Simulation summary

BiScCl6 (space group C2); r2SCAN with the gap of HSE06, with independent particles; thin-film extinction coefficient (k) at λ = 193 nm: 1.18; film refractive index at 193 nm: 2.17
Al$_{2}$O$_{5}$Si (space group Cmcm, No. 63); r2SCAN; compression modulus: 237 GPa; vs experiment: Al2O5Si (sillimanite, Pnma): bulk modulus = 170.8 GPa (298 K, adiabatic, isotropic average)
La$_{3}$MnN$_{4}$O (space group I4/mcm, No. 140); HSE06; computed direct gap E$_{g}$^dir: 1.27 eV
Li$_{4}$MoO$_{5}$ (space group C2/c, No. 15); r2SCAN+U; compression modulus: 79 GPa
Li$_{6}$O$_{16}$Zn$_{13}$ (space group P-43n, No. 218); r2SCAN; compression modulus: 128 GPa
MgV2B6 (space group P6/mmm); Meep, on r2SCAN; extinction ratio of the wire grid at 365 nm: 23.6 dB; wire-grid transmission for the passed polarisation at 365 nm: 65 %
OsRe$_{2}$ (space group R3m, No. 160); r2SCAN, with independent particles; thin-film extinction coefficient (k) at λ = 365 nm: 3.72; film refractive index at 365 nm: 3.71
Fe$_{8}$MnRh$_{3}$ (001) surface (space group Pmmm, No. 47); r2SCAN; specific surface energy: 2.22 J/m^2
BSZr$_{2}$ (space group R-3m, No. 166), spin-orbit: if heavy; linear response in r2SCAN; electron-phonon coupling constant λ: 0.36
Mn$_{5}$Sn$_{7}$ (space group I4mm, No. 107); r2SCAN; elastic shear modulus: 31 GPa; Young's modulus: 79 GPa
Hf$_{2}$Pt$_{3}$Zr$_{3}$ (space group P6$_{3}$/mcm, No. 193); anisotropic Eliashberg theory in r2SCAN; anisotropic Eliashberg T$_{c}$ (r2SCAN): 4.0 K
LiO$_{2}$Ta (space group P6$_{3}$/mmc, No. 194), temperature: 300, mass of: Li, mass: 1.0; Boltzmann equation in PET-MAD, on a structure that the potential relaxed and DFT didn't, with Li's mass set to 1; MLIP-BTE ⟨κ$_{l}$⟩ at 300 K with one element assigned a different mass: 63.58 W/(m·K); largest eigenvalue of the κ$_{l}$ tensor at 300 K (Peierls–Boltzmann equation, machine-learned force field, mass of one species rescaled): 89.16 W/(m·K); smallest principal value of the MLIP-based BTE lattice thermal conductivity tensor at 300 K with the mass of one element artificially altered: 12.43 W/(m·K); lattice thermal conductivity anisotropy ratio κ$_{max}$/κ$_{min}$ at 300 K (BTE, machine-learned potential, one element's mass changed): 7.17; average κ$_{L}$ at 300 K without isotope scattering (MLIP, BTE, one element's mass altered): 63.66 W/(m·K); mean relative phonon linewidth at 300 K (BTE, machine-learning potential, one element's mass changed): 1.12 %
Sc2PdB3C3Bi (space group P3), (10-12) surface; r2SCAN; specific surface energy: 1.43 J/m^2
Ag2Mo3O9 (space group P-3m1); r2SCAN; elastic shear modulus: 98 GPa; Young's modulus: 258 GPa
GeRh$_{8}$Si$_{2}$Zn (012) surface (space group Pm, No. 6); r2SCAN; specific surface energy: 2.08 J/m^2
CsIn(TeO3)BrCl (space group P-1); HSE06; magnetization M: 0.00 μB/atom
HgO$_{2}$Sr (space group R-3m, No. 166); an optimally tuned hybrid (PBE-based); tuned short-range exact-exchange mixing parameter: 24.6 %; quadratic spread of the Wannier function used to tune the functional: 1.43 Å²
GaSbSe (space group P2/m, No. 10); r2SCAN+rVV10; volumetric mass density: 5.52 g/cm^3; E$_{coh}$: 3.23 eV atom⁻¹
Ca4RuSi (space group P4/nmm); r2SCAN; formation energy from the elements: -0.35 eV atom⁻¹
Ba$_{9}$Br$_{16}$Sn$_{5}$ (space group P3m1, No. 156); r2SCAN, from the optical spectrum; ħω_p (Drude): 2.38 eV
zinc-blende ZnS (space group F-43m, No. 216); HSE06; computed E$_{g}$: 3.37 eV; vs experiment: band gap = 3.54 eV (sphalerite, 298 K)
CaScAsF2 (space group P3m1); r2SCAN; formation energy from the elements: -2.97 eV atom⁻¹
ordered Hf$_{0.5}$Ti$_{0.5}$O$_{2}$ (space group P-1, No. 2); HSE06; computed direct gap E$_{g}$^dir: 5.06 eV; computed band gap with SOC: 4.93 eV; vs experiment: Hf0.5Ti0.5O2 (orthorhombic, Pbcn): optical gap = 3.42 eV (film, as deposited, indirect allowed transition, XPS Hf:Ti 0.48:0.52, optical absorption)
MoNb$_{2}$O$_{8}$ (space group Cm, No. 8); r2SCAN+rVV10; magnetization M: 0.00 μB/atom
Co$_{2}$Ge$_{5}$Li$_{3}$Ni$_{3}$ScTi$_{4}$ (space group P1, No. 1); r2SCAN+rVV10; formation energy from the elements: -0.63 eV atom⁻¹
B$_{2}$GeN$_{2}$Ti$_{4}$ (space group P-6m2, No. 187); r2SCAN; volumetric mass density: 5.45 g/cm^3; energy above the lowest-energy combination of other phases: 52 meV per atom; E$_{coh}$: 6.29 eV atom⁻¹; DOS(E$_{F}$): 0.48 per eV per atom
K4TeAt2 (space group I4/mmm); r2SCAN; formation energy from the elements: -1.33 eV atom⁻¹
C$_{4}$H$_{11}$NBr$_{2}$ (space group Pnma, No. 62); HSE06; computed E$_{g}$: 5.51 eV
BeKP (space group Pnma, No. 62); r2SCAN+rVV10; magnetization M: 0.00 μB/atom
Ba$_{4}$IrO$_{6}$ (space group R-3c, No. 167); HSE06; computed direct gap E$_{g}$^dir: 1.56 eV
Be$_{4}$O$_{7}$Pb$_{2}$ (space group P6$_{3}$mc, No. 186); PBEsol; volume per atom: 9.7 Å3/atom
Li2MgAlBTe5 (space group C2221); B3LYP; computed direct gap E$_{g}$^dir: 3.44 eV; computed band gap with SOC: 2.98 eV; volumetric mass density: 4.05 g/cm^3; energy above the lowest-energy combination of other phases: 100 meV per atom